First-principles data

Compound; Symmetry; System; measured; Functional; Result
ZrTa2C3; P-3m1; (10-10) surface, 11.0 Å film; -; r²SCAN; density of states within about 0.2 eV of the Fermi level 0.257 states/eV per atom
trigonal barium disilicide(11-20); #164; t_film = 10.2 Å; -; GGA-PBEsol; work function 2.87 eV
D023 titanium trialuminide(100); #139; t_film = 9.7 Å; -; r²SCAN; density of states within about 0.2 eV of the Fermi level 0.437 states/eV per atom
WSSe; #44; sheet, number of layers: 2; -; PBE+D3(BJ); electron affinity 3.78 eV
scandium aluminate (ScAlO3); #161; -; -; GGA-PBE; "lattice constant a 5.111 Å; lattice constant c 13.32 Å"
V2CO; R-3m; (11-20) surface, 8.7 Å film; -; DFT-LDA; work function 4.28 eV
wurtzite GaSb; P63mc; (11-20) surface, 12.8 Å film; GaSb (cubic, F-43m): electron affinity = 4.06 eV (300 K); r²SCAN; electron affinity 3.87 eV
Nb2SiC(110); #123; t_film = 7.3 Å; -; GGA-PBE; density of states within about 0.2 eV of the Fermi level 0.624 states/eV per atom
L12 PtNi3(111); #221; t_film = 6.3 Å; -; DFT-LDA; net magnetic moment 0.64 μB/atom
In2CTe; #160; neutral antisite In on the Te sublattice (InTe), -1% biaxial strain in the (0001) plane of the ordered structure, 28-atom supercell, referenced to the pure elements; -; GGA-PBE; formation energy 1.26 eV
Al2PAs(11-20); #160; t_film = 7.9 Å; -; GGA-PBE; electron affinity 4.41 eV
Cd3Se2Te(110); #36; t_film = 4.3 Å; -; PET-OMAD-S (machine-learned potential); surface energy 0.24 J/m2